Computed values

We ran r²SCAN on an oxygen interstitial complexed with an oxygen interstitial (O_i–O_i) in 4H-SiC [P6_3mc] (4H polytype, charge 0, on the C site with 4 Si at 1.88 to 1.90 Å, atom: O with 1 C at 1.42 Å and 2 Si at 1.69 to 1.90 Å, part of the defect) and found that its net Bader charge on O in the ground state is -1.48 e.

We ran r2SCAN on r2SCAN+rVV10 geometries on a surface O atom (bonded to 2 Al, and to Al of the adsorbate; level with the adsorbate-free surface's top heavy atom; one of 3 alike) beside the adsorbed product of the step O-H* + (O)2AlCl* → (O)3Al* + HCl (earlier: AlCl3 monomer binds at O-H and loses Cl as HCl, then the grafted group loses Cl as HCl to another O-H) on hydroxylated α-Al2O3(0001), with 15.3 bridging OH per nm² (coverage 0.73 per nm²) (remark: the product may have lower forms) and found that its O Bader charge (ground state) is -1.65 e, its Bader charge on O in the core-hole state, including the charge of the hole is -0.92 e and its initial-state O 1s CLS range over like atoms (max − min) is 0.22 eV.

We ran r²SCAN on zirconium-site aluminum complexed with oxygen-site fluorine (AlZr–FO) in HfZrO4 [Pc] (polar orthorhombic polymorph, (001) planes occupied alternately by hafnium and zirconium, defect of net charge 0 at the oxygen position 2.04 to 2.16 Å from 2 Zr and 2.13 Å from 1 Hf) and found that its Bader partial charge q on one oxygen atom lying 2.0 Å from the defect center is -1.39 e, its Bader partial charge q on one oxygen atom lying 2.2 Å from the defect center is -1.41 e, its Bader partial charge q on one oxygen atom lying 2.3 Å from the defect center is -1.42 e, its Bader partial charge q on one oxygen atom lying 2.5 Å from the defect center is -1.42 e, its Bader partial charge q on one oxygen atom lying 2.7 Å from the defect center is -1.27 e and its Bader charge of one O atom 2.9 Å from the defect center (lower value of the 2 types at that distance) is -1.41 e.

When a surface O atom (bonded to Si, and to Al of the adsorbate; 0.4 Å below the adsorbate-free surface's top heavy atom) beside the adsorbed product of the step Al-O-H* + HfCl4 → Al-O-HfCl3* + HCl (earlier: AlMe3 monomer binds at O-H and loses Me as CH4, then H2O replaces the grafted group's Me with OH, releasing CH4 (twice)) on (101) surface of α-cristobalite SiO2 with a single-silanol density of 4.9 nm⁻² (surface coverage 0.61 nm⁻²) is calculated with r2SCAN on r2SCAN+rVV10 geometries (remark: the product may have lower forms), the O Bader charge (ground state) is -1.62 e and the Bader charge on O in the core-hole state, including the charge of the hole is -0.88 e.

We ran r2SCAN on r2SCAN+rVV10 geometries on an O atom (in O2; bonded to O, and to Ti of the surface; one of 2 alike) of reacted O3 (split into O (on Ti) and O2 (on Ti)) on TiN(111) slab capped by a complete O plane in place of the next N plane, with one O–H bond per three capping O atoms (surface coverage 1.08 nm⁻²) (remark: an idealized termination; other products may be lower) and found that its O Bader charge (ground state) is -0.53 e, its Bader charge on O in the core-hole state, including the charge of the hole is -0.38 e, its adsorbate's uptake of Bader electrons in response to core ionisation (overstates the charge transfer) is 0.79 and its initial-state O 1s CLS range over like atoms (max − min) is 0.14 eV.

We ran r2SCAN on r2SCAN+rVV10 geometries on a surface O atom (bonded to 2 Hf, and to Zn of the adsorbate; 0.7 Å below the adsorbate-free surface's top heavy atom) beside the adsorbed product of the step O-H* + ZnEt2 → O-ZnEt* + C2H6 on hydroxylated monoclinic HfO2(-111), with 2.3 terminal OH and 2.3 bridging OH per nm² (coverage 0.76 per nm²) (remark: the product may have lower forms) and found that its O Bader charge (ground state) is -1.28 e and its Bader charge on O in the core-hole state, including the charge of the hole is -0.78 e.

When Sb on Sn's site next to Zn on Sn's site in rutile SnO2 [P42/mnm] (charge -1, atom: O with 1 Sb at 1.94 Å, 1 Sn at 2.04 Å and 1 Zn at 2.18 Å, 1.9 Å from the defect) is calculated with r²SCAN, the net Bader charge on O in the ground state is -1.27 e and the O Bader charge variation ΔQ with respect to the perfect lattice is 0.02 e.

When yttrium-site aluminum (AlY) in bixbyite Y2O3 (charge 0, on the Y site with 6 O at 2.25 to 2.33 Å, atom: O with 1 Al at 1.85 Å and 3 Y at 2.36 to 2.40 Å, 1.8 Å from the defect) is calculated with r²SCAN, the net Bader charge on O in the ground state is -1.56 e and the O Bader charge variation ΔQ with respect to the perfect lattice is -0.09 e.

When an O atom (bonded to O, and to Ru of the surface) of intact adsorbed O2 on bare (0001)-oriented ruthenium surface (surface coverage 0.99 nm⁻²) is calculated with r2SCAN on r2SCAN+rVV10 geometries (remark: at best metastable, as a reacted form is lower), the O Bader charge (ground state) is -0.42 e, the Bader charge on O in the core-hole state, including the charge of the hole is -0.35 e and the adsorbate's uptake of Bader electrons in response to core ionisation (overstates the charge transfer) is 0.85.

We ran r2SCAN on r2SCAN+rVV10 geometries on an O atom (bonded to C and Si, and to Ga of the surface) of intact adsorbed Si(OEt)4 on pristine surface of amorphous InGaZnO4 (surface coverage 0.86 nm⁻²) (remark: one small patch, and a learned potential made the glass; at best metastable, as a reacted form is lower) and found that its O Bader charge (ground state) is -1.28 e, its Bader charge on O in the core-hole state, including the charge of the hole is -0.77 e and its adsorbate's uptake of Bader electrons in response to core ionisation (overstates the charge transfer) is 0.22.

We ran r²SCAN on an O atom (bonded to 2 Ta at 1.80 to 2.13 Å with an angle of 145°; 3.7 Å into the amorphous Ta2O5 from the electrode's outer plane) in a stack of TiN(001)/a-Ta2O5/TiN(001) stack (remark: one small model of the interface) and found that its O Bader charge (ground state) is -1.14 e.

When an O atom (bonded to H and C, and to Ti of the surface) of intact adsorbed hexafluoroacetylacetone (enol) on clean (001)-oriented C54 TiSi2 surface (surface coverage 0.64 nm⁻²) is calculated with r2SCAN on r2SCAN+rVV10 geometries (remark: the thin slab distorts; the surface is metastable, as it has a lower form), the O Bader charge (ground state) is -1.23 e, the Bader charge on O in the core-hole state, including the charge of the hole is -0.82 e and the adsorbate's uptake of Bader electrons in response to core ionisation (overstates the charge transfer) is 0.53.

When a fluorine interstitial complexed with a hydrogen interstitial (F_i–H_i) in monoclinic ZrO2 (charge 0, atom: O with 1 H at 0.97 Å, 3 Zr at 2.21 to 2.37 Å, 1 F at 2.27 Å and 2 O at 2.51 to 2.69 Å, 1.0 Å from the defect) is calculated with r²SCAN, the net Bader charge on O in the ground state is -1.34 e and the O Bader charge variation ΔQ with respect to the perfect lattice is -0.04 e.

We ran r2SCAN on r2SCAN+rVV10 geometries on an O atom (bonded to 3 Cu of the surface) of reacted N2O (split into N2 (on Cu) and O (on Cu)) on bare Cu(111) (coverage 1.14 per nm²) (remark: other products may be lower) and found that its O Bader charge (ground state) is -0.98 e, its Bader charge on O in the core-hole state, including the charge of the hole is -0.73 e and its adsorbate's uptake of Bader electrons in response to core ionisation (overstates the charge transfer) is 0.76.

When an O atom (in C4O4W; bonded to C; one of 3 alike) of reacted W(CO)6 (split into C4O4W (on Rh) and 2 × CO (on Rh)) on bare (111)-oriented rhodium surface (surface coverage 1.01 nm⁻²) is calculated with r2SCAN on r2SCAN+rVV10 geometries (remark: other products may be lower), the O Bader charge (ground state) is -1.10 e and the initial-state O 1s CLS range over like atoms (max − min) is 0.28 eV.

When a native oxygen interstitial complexed with a native oxygen interstitial (O_i–O_i) in β-Ga2O3 (in the q = -2 charge state) is calculated with r²SCAN, the average Bader charge of 2 O atoms 0.7 Å from the defect center is -0.70 e, the average Bader charge of 2 Ga atoms 2.3 Å from the defect center is 1.95 e, the average Bader charge of 2 O atoms 2.4 Å from the defect center is -1.30 e, the average Bader charge of 2 Ga atoms 2.4 Å from the defect center is 2.00 e, the average Bader charge of 2 O atoms 2.7 Å from the defect center is -1.30 e and the average Bader charge of 2 O atoms 2.9 Å from the defect center is -1.30 e.